Simulation summary

We ran r2SCAN-D4/SMD//B3LYP-D4 with no outer waters and a literature proton hydration energy on the aqueous equilibrium C4H6O5 ⇌ C4H5O5⁻ + H⁺ (ligand, in any protonation state: L-malate) (remark: the same calculation in ωB97M-V/SMD missed its lab check; the method's mean absolute error on like measurements is 3.4 log units) and found that its −log K_a at 25 °C is 1.0.
When the band of the rock of CH3 bonded to Si (mixed with the bend of OH bonded to two Al; the highest in wavenumber of 3 such; 3 modes per cell) at the reacting site after the step O-H* + SiMe3Cl → O-SiMe3* + HCl on hydroxylated α-Al₂O₃(0001) with a bridging OH density of 15.3 nm⁻² (1.4 nm² cell) is calculated with HSE06-D3(BJ) (remark: not checked against measurements; the product may have lower forms), the infrared intensity I_⊥ (per cell, field perpendicular to the surface plane) is 19 km/mol.
We ran PBEsol on rescaled r2SCAN geometries on a free-standing 0.8 nm thick (0001) film of hexagonal molybdenum phosphide MoP (P6̄m2) (5 atomic layers, both faces Mo-terminated, with 5.5 F atoms/nm² adsorbed in an ordered layer on the top face, 300 K, current along [11-20]) (remark: not checked against measurements) and found that its ballistic conductance per width G/W at -0.2 eV relative to the Fermi level is 8.15 G₀/nm, its ballistic conductance per width G/W at -0.1 eV relative to the Fermi level is 7.44 G₀/nm, its ballistic conductance per width G/W at +0.1 eV relative to the Fermi level is 5.72 G₀/nm and its ballistic conductance per width G/W at +0.2 eV relative to the Fermi level is 5.33 G₀/nm.
We ran r²SCAN on the complex formed by substitutional Ge on the Ga site and a H interstitial defect (Ge_Ga–Hᵢ) in wurtzite GaN (in its lowest form at each charge) (remark: the pair may not be bound; not checked against measurements) and found that its ε(+2/0) − E_v is 1.65 eV, its pressure coefficient of ε(+2/0) − E_V is -16 meV/GPa and its linear pressure coefficient of E_CBM − ε(+2/0) is 52 meV/GPa.